First-principles data

CdHg2Zn2S5 (Cm) was studied in PET-OMat-S (machine-learned potential), where its bulk modulus equals 57 GPa. Within HSE06, a slab model of the (10-10) surface of Ge2 Mn3 Si1 Zr3 (about 11 Å thick (on the ordered crystal's own axes)) (remark: doubtful) is found to have a work function of 3.49 eV. A slab model of the (100) surface of As1 F1 Sr1 Zn1 (about 8 Å thick) was studied in AM05, where its ionization potential equals 3.34 eV. The (11-20) surface of cesium gallium bismuth hydride CsGaBiH (P3m1) (13.6 Å film) was studied in r²SCAN, where its ionization potential equals 3.66 eV. The (001) surface of scandium bismuth oxide ScBiO<sub>3</sub> (Pnma) (11.1 Å film) was studied in HSE06, where its theoretical smallest direct gap equals 3.486 eV. Within r²SCAN, Ir replacing Ta in wolframite-type ScTaO<sub>4</sub> (P2/c) (25% Ir) (remark: doubtful: two programs disagree under PBEsol) is found to have a largest spin moment on one atom of 0.927 μB. Within EAM (force field), the (11-20) surface of Pt-Ni-Cu compound PtNi<sub>2</sub>Cu<sub>3</sub> (P-6m2) (7.7 Å film) is found to have a surface energy of 2.04 J/m². Within LDA, Co5CuAl6 (Cmmm) is found to have a net moment of 0.00 μB per atom.